Calculated properties

When SnTaMoSe6 (space group P3m1) is calculated with LDA (remark: doubtful: it includes the strain energy of another functional's geometry), the formation enthalpy is -0.45 eV per atom.
When CaCd2AsBi (space group P3m1, trigonal) is calculated with PBEsol, the formation enthalpy is -0.43 eV per atom.
We ran r2SCAN+rVV10 on Zr2GeSiTe8 (space group Pmmm, orthorhombic) (remark: doubtful: it includes the strain energy of another functional's geometry) and found that its formation enthalpy is -0.29 eV per atom.
When a two-dimensional structure of NbWS2Se2 is calculated with MS2 (remark: doubtful: it includes the strain energy of another functional's geometry), the formation enthalpy is -0.84 eV per atom.
When ZrMoO5 (space group Pmn21, orthorhombic) is calculated with PBEsol, the formation enthalpy is -2.56 eV per atom.
When AsGaB2N4 (space group Pm, monoclinic) is calculated with MACE-MPA-0 (machine-learned potential), the formation enthalpy is -0.12 eV per atom.
When Ge5S2SeTe2 (space group I4mm, tetragonal) is calculated with PBE, the formation enthalpy is -0.11 eV per atom.
We ran PBEsol on Hg4PbSiP4 (space group Amm2) (remark: doubtful: the cell's symmetry or starting geometry may have kept it from a lower structure) and found that its formation enthalpy is 0.18 eV per atom.
We ran LDA on W3VS8 (space group Imm2, orthorhombic) and found that its formation enthalpy is -1.21 eV per atom.
When Sn2Te3Se (space group R-3m, rhombohedral) is calculated with r²SCAN, the formation enthalpy is -0.19 eV per atom.
We ran PBE on AgCu2Sn (space group F-43m, cubic) and found that its formation enthalpy is 0.12 eV per atom.
We ran PET-OMat-S (machine-learned potential) on Ti2NiSn (space group Ama2, orthorhombic) and found that its formation enthalpy is -0.26 eV per atom.
We ran MACE-MPA-0 (machine-learned potential) on ScAlO3 (space group Pm-3m) and found that its formation enthalpy is -3.00 eV per atom.
We ran r2SCAN+rVV10 on Sn2SeCTe5 (space group P3m1) and found that its formation enthalpy is 0.41 eV per atom.
When TaTi3N4 (space group Pmm2) is calculated with SevenNet-0 (machine-learned potential), the formation enthalpy is -1.45 eV per atom.
When SnSi7 (space group P3m1, trigonal) is calculated with PBEsol, the formation enthalpy is 0.09 eV per atom.